First-principles data

With a mean-field microkinetic model on rev-vdW-DF2 (worse than guessing on published processes), we obtain for thermal ABC-type ALD of CoSi₂ (A = Co₂(CO)₈, B = Si₂Cl₆, C = H₂) on Si-terminated CoSi₂(111) (doses: 10 Pa for 2 s then 100 Pa for 10 s then 100 Pa for 10 s, with 5 s purges) (remark: this model missed its lab check; growth from the precursor alone may be false; the model has no sink for the precursor's carbon, so any that stays limits growth; no growth of CoSi2, with solid SiC favoured; that may be false, as this functional puts deposition too far uphill) a net areal density of Co atoms added per cycle at 100 °C of 0.00 atoms/nm² and a net areal density of Si atoms added per cycle at 100 °C of 0.00 atoms/nm².
Calculations on thermal ALD of CoSi on Co/Si-terminated CoSi(100) from Co(Me-amd)2, then Si2Cl6, then H2 (doses: 10 Pa for 2 s then 100 Pa for 10 s then 100 Pa for 10 s, with 5 s purges, Me-amd: N,N'-dimethylacetamidinate) with a mean-field microkinetic model on optB88-vdW//rev-vdW-DF2 (worse than guessing on published processes) (remark: this model missed its lab check; growth from the precursor alone may be false; the precursor already loosens a ligand as it lands; the model has no sink for the precursor's carbon, so any that stays limits growth; unlimited, CVD-like growth from an endless supply of gas, off the film's composition, with solid C favoured) yield a net areal density of Co atoms added per cycle at 400 °C of 38000 atoms/nm² and a net areal density of Si atoms added per cycle at 400 °C of 2.0 atoms/nm².